Q: What does SevenNet-l3i5 (machine-learned potential) give for a (100)-oriented BaSrTiO₄ surface [I4mm, no. 107] (5.9 Å slab)?
A: The surface energy is 1.01 J/m2.

Q: What does PET-OMat-S (machine-learned potential) give for a (112̄0)-oriented WSiC₂ surface [R3m, no. 160] (4.6 Å slab)?
A: The surface energy is 1.96 J/m2.

Task: estimate the r2SCAN result for a (100)-oriented AgCu₂Al₃ surface [C2, no. 5] (4.5 Å slab) (remark: doubtful: it includes the strain energy of another functional's geometry).
Answer: surface energy 0.68 J/m2

Task: estimate the PET-OMat-S (machine-learned potential) result for a (001)-oriented Mg₂MnB₆ surface [C2/m, no. 12] (6.2 Å slab).
Answer: surface energy 1.86 J/m2

Q: What does PBE give for a (101̄0)-oriented silver chloride surface [P6₃mc, no. 186] (7.3 Å slab) (remark: doubtful: it includes the strain energy of another functional's geometry)?
A: The surface energy is 0.12 J/m2.

Q: What does PBEsol give for a (010)-oriented PdSeS surface [Pca2₁, no. 29] (5.9 Å slab)?
A: The surface energy is 0.39 J/m2.

Q: What does PBE give for the (010) surface of SnSiO4 [Cmmm] (12.9 Å film) (remark: doubtful: it includes the strain energy of another functional's geometry)?
A: The surface energy is 1.07 J/m2.

Q: What does LDA give for a (101̄0)-oriented AuCuSb₂ surface [P3̄m1, no. 164] (14.8 Å slab) (remark: doubtful: it includes the strain energy of another functional's geometry)?
A: The surface energy is 0.63 J/m2.

Task: estimate the RPBE result for the (100) surface of SnO2 [P42/nmc] (14.4 Å film) (remark: doubtful: it includes the strain energy of another functional's geometry).
Answer: surface energy 0.55 J/m2

Q: What does r2SCAN give for a (110)-oriented rock salt lead selenide surface (4.4 Å slab) (remark: doubtful: it includes the strain energy of another functional's geometry)?
A: The surface energy is 0.23 J/m2.

Q: What does LDA give for a (0001)-oriented ordered W₀.₂₅Mo₀.₇₅ surface [R3̄m, no. 166] (4.6 Å slab) (remark: doubtful: it includes the strain energy of another functional's geometry)?
A: The surface energy is 3.67 J/m2.

Task: estimate the LDA result for a (112̄0)-oriented GaAlNAs surface [P3m1, no. 156] (5.3 Å slab) (remark: doubtful: it includes the strain energy of another functional's geometry).
Answer: surface energy 0.66 J/m2

Task: estimate the PBEsol result for a (010)-oriented ordered Hf₀.₅Ti₀.₅Ge surface [P2₁/m, no. 11] (7.6 Å slab).
Answer: surface energy 1.73 J/m2

Task: estimate the RPBE result for a (100)-oriented In₂AlP₂As surface [Imm2, no. 44] (8.3 Å slab) (remark: doubtful: it includes the strain energy of another functional's geometry).
Answer: surface energy 0.50 J/m2

Q: What does PET-OMat-S (machine-learned potential) give for the (110) surface of NbRh [P4/mmm] (8.0 Å film)?
A: The surface energy is 2.28 J/m2.

Task: estimate the PBE+D4 result for the (100) surface of Al5P2As3 [Imm2] (4.0 Å film) (remark: doubtful: it includes the strain energy of another functional's geometry).
Answer: surface energy 0.88 J/m2